Calculated properties

Formula  Case  Functional  Theoretical band gap [eV]
LaCN2F  thin film exposing the (110) face, about 13 Å thick (on the ordered crystal's own axes)  HSEsol  4.04